According to DD-PBE0 on HSE06 geometries, the vacancy–aluminum complex (VO–AlHf) in polar orthorhombic hafnium oxide (space group Pca2<sub>1</sub>) (charge 0, spin 1/2, on the O site with 4 Hf at a mean 2.18 Å, about C1 symmetry, nucleus: O with 4 Hf at 2.12 to 2.32 Å, 4.12 Å from the atom with the most spin) (remark: the electron may be partly the host's own) has an isotropic hyperfine parameter a for ¹⁷O of -8.18 MHz, an anisotropic ¹⁷O hyperfine coupling constant b (A∥ = a + 2b) of -3.06 MHz and a N↑ − N↓ in the atom's Voronoi cell of 0.052 electrons.
According to PBEsol on HSE06 geometries, the scandium–nitrogen complex (ScZr–NO) in monoclinic zirconia (space group P2<sub>1</sub>/c) (charge -1, spin 1/2, on the O site with 4 Zr at a mean 2.21 Å, about C1 symmetry, nucleus: O with 2 Zr at 2.05 to 2.13 Å and 1 Sc at 2.07 Å, 2.64 Å from the atom with the most spin) (remark: this charge is never the stable one) has an isotropic hyperfine parameter a for ¹⁷O of -11.4 MHz, an anisotropic ¹⁷O hyperfine coupling constant b (A∥ = a + 2b) of -9.14 MHz, a ¹⁷O quadrupole coupling constant of 0.85 MHz and a N↑ − N↓ in the atom's Voronoi cell of 0.057 electrons.
According to HSE06, the tin–oxygen complex (SnC–OC) in cubic carbon (space group Fd-3m) (charge +1, spin 1/2, about Cs symmetry, nucleus: O with 2 C at 1.45 Å and 1 Sn at 1.88 Å, part of the defect, 2.09 Å from the atom with the most spin) has an isotropic hyperfine parameter a for ¹⁷O of -215 MHz, an anisotropic ¹⁷O hyperfine coupling constant b (A∥ = a + 2b) of -11.8 MHz, a ¹⁷O quadrupole coupling constant of -10.5 MHz, an EFG asymmetry parameter η of 0.63, a N↑ − N↓ in the atom's Voronoi cell of 0.087 electrons and an atomic s spin population ρ<sub>s</sub> (PAW sphere) of 0.022 electrons.
According to PBEsol on HSE06 geometries, cobalt at the hafnium position (CoHf) in tetragonal hafnium silicate (space group I4<sub>1</sub>/amd) (charge -2, spin 3/2, about Cs symmetry, nucleus: O with 1 Si at 1.61 Å, 1 Co at 2.15 Å and 1 Hf at 2.16 Å, 2.15 Å from the atom with the most spin, mean of 2 alike) has an isotropic hyperfine parameter a for ¹⁷O of -16.2 MHz, an anisotropic ¹⁷O hyperfine coupling constant b (A∥ = a + 2b) of -2.38 MHz and a N↑ − N↓ in the atom's Voronoi cell of 0.040 electrons.
According to r²SCAN on HSE06 geometries, Mn on Al's site in alpha-Al2O3 (space group R-3c) (charge 0, spin 2, about C1 symmetry, nucleus: O with 3 Al at 1.83 to 1.95 Å and 1 Mn at 1.97 Å, 1.97 Å from the atom with the most spin) (remark: in a test radical the isotropic part was over 25% off the all-electron value) has an isotropic hyperfine parameter a for ¹⁷O of -12.5 MHz and an anisotropic ¹⁷O hyperfine coupling constant b (A∥ = a + 2b) of -1.46 MHz.
At the r²SCAN on HSE06 geometries level, the gallium–fluorine complex (GaMg–FO) in B1 magnesium oxide (charge +1, spin 1/2, about C4v symmetry, nucleus: O with 1 Ga at 1.94 Å and 5 Mg at 2.15 Å, 1.94 Å from the atom with the most spin) (remark: this charge is never the stable one; in a test radical the isotropic part was over 25% off the all-electron value) shows an isotropic hyperfine parameter a for ¹⁷O of -27.8 MHz and an anisotropic ¹⁷O hyperfine coupling constant b (A∥ = a + 2b) of -3.53 MHz.
According to PBEsol on HSE06 geometries, lead at the silicon position (PbSi) in low quartz (silica) (charge -1, spin 1/2, about C1 symmetry, nucleus: O with 2 Si at 1.59 to 1.60 Å, 4.52 Å from the atom with the most spin) has an isotropic hyperfine parameter a for ¹⁷O of -10.1 MHz, an anisotropic ¹⁷O hyperfine coupling constant b (A∥ = a + 2b) of -1.82 MHz, a ¹⁷O quadrupole coupling constant of -4.89 MHz and a N↑ − N↓ in the atom's Voronoi cell of 0.012 electrons.
According to DD-PBE0 on HSE06 geometries, platinum at the hafnium position (PtHf) in HZO (space group Pc) (polar orthorhombic phase, Hf and Zr in alternate (001) planes, charge +1, spin 1/2, about C1 symmetry, nucleus: O with 1 Pt at 2.03 Å, 2 Zr at 2.13 to 2.28 Å and 1 Hf at 2.47 Å, 3.16 Å from the atom with the most spin) has an isotropic hyperfine parameter a for ¹⁷O of -7.06 MHz, an anisotropic ¹⁷O hyperfine coupling constant b (A∥ = a + 2b) of -7.57 MHz, a ¹⁷O quadrupole coupling constant of -6.46 MHz and a N↑ − N↓ in the atom's Voronoi cell of 0.042 electrons.
According to r²SCAN on HSE06 geometries, the hydrogen–aluminum complex (H<sub>i</sub>–Al<sub>Y</sub>) in bixbyite yttrium oxide (charge +2, spin 1/2, on the Y site with 6 O at a mean 2.28 Å, about C1 symmetry, nucleus: O with 3 Y at 2.25 to 2.35 Å, with the most spin) (remark: in a test radical the isotropic part was over 25% off the all-electron value) has an isotropic hyperfine parameter a for ¹⁷O of -86.1 MHz and an anisotropic ¹⁷O hyperfine coupling constant b (A∥ = a + 2b) of -112 MHz.
At the r²SCAN on HSE06 geometries level, the iron–fluorine complex (FeGa–FO) in monoclinic gallium oxide (charge +1, spin 5/2, on the O site with 3 Ga at a mean 1.91 Å and the Ga site with 6 O at a mean 2.00 Å, about C1 symmetry, nucleus: O with 2 Ga at 1.84 to 1.96 Å and 1 Fe at 1.93 Å, 1.93 Å from the atom with the most spin) (remark: in a test radical the isotropic part was over 25% off the all-electron value) shows an isotropic hyperfine parameter a for ¹⁷O of -16.2 MHz and an anisotropic ¹⁷O hyperfine coupling constant b (A∥ = a + 2b) of -2.48 MHz.
At the r²SCAN on HSE06 geometries level, vanadium (V, which isn't a vacancy) on Sn's site in rutile SnO2 (space group P42/mnm) (charge 0, spin 1/2, about D2h symmetry, nucleus: O with 3 Sn at 2.05 to 2.06 Å, 3.63 Å from the atom with the most spin, mean of 4 alike) (remark: in a test radical the isotropic part was over 25% off the all-electron value) shows an isotropic hyperfine parameter a for ¹⁷O of -0.80 MHz and an anisotropic ¹⁷O hyperfine coupling constant b (A∥ = a + 2b) of -0.17 MHz.
According to HSE06, the hafnium–fluorine complex (HfGe–FO) in α-quartz germanium dioxide (charge 0, spin 1/2, about C1 symmetry, nucleus: O with 1 Ge at 1.73 Å and 1 Hf at 1.93 Å, 3.39 Å from the atom with the most spin) (remark: this charge is never the stable one) has an isotropic hyperfine parameter a for ¹⁷O of -18.6 MHz, an anisotropic ¹⁷O hyperfine coupling constant b (A∥ = a + 2b) of -1.77 MHz, a ¹⁷O quadrupole coupling constant of -5.63 MHz, an EFG asymmetry parameter η of 0.14, a N↑ − N↓ in the atom's Voronoi cell of 0.026 electrons and an atomic s spin population ρ<sub>s</sub> (PAW sphere) of 0.002 electrons.
According to DD-PBE0 on HSE06 geometries, manganese at the titanium position (MnTi) in antiferrodistortive strontium titanate (charge -1, spin 2, about C1 symmetry, nucleus: O with 1 Ti at 1.93 Å, 1 Mn at 1.95 Å and 4 Sr at 2.62 to 2.87 Å, 1.95 Å from the atom with the most spin) (remark: some of the distortion may be the host's own) has an isotropic hyperfine parameter a for ¹⁷O of -2.81 MHz, an anisotropic ¹⁷O hyperfine coupling constant b (A∥ = a + 2b) of 0.94 MHz, a ¹⁷O quadrupole coupling constant of -2.82 MHz and a N↑ − N↓ in the atom's Voronoi cell of 0.030 electrons.
At the r²SCAN on HSE06 geometries level, vanadium at the titanium position in anatase (titanium dioxide) (charge -1, spin 1, about C2v symmetry, nucleus: O with 2 Ti at 1.88 to 1.95 Å and 1 V at 1.97 Å, 1.97 Å from the atom with the most spin, mean of 2 alike) (remark: in a test radical the isotropic part was over 25% off the all-electron value) shows an isotropic hyperfine parameter a for ¹⁷O of 4.14 MHz and an anisotropic ¹⁷O hyperfine coupling constant b (A∥ = a + 2b) of -0.25 MHz.
At the HSE06 level, the silicon–copper complex (SiZn–CuZn) in wurtzite zinc oxide (charge +2, spin 1/2, about C1 symmetry, nucleus: O with 1 Cu at 1.88 Å and 3 Zn at 1.98 to 2.00 Å, 1.88 Å from the atom with the most spin) shows an isotropic hyperfine parameter a for ¹⁷O of -12.8 MHz, an anisotropic ¹⁷O hyperfine coupling constant b (A∥ = a + 2b) of -11.1 MHz, a ¹⁷O quadrupole coupling constant of -1.04 MHz, an EFG asymmetry parameter η of 0.45, a N↑ − N↓ in the atom's Voronoi cell of 0.059 electrons and an atomic s spin population ρ<sub>s</sub> (PAW sphere) of 0.002 electrons.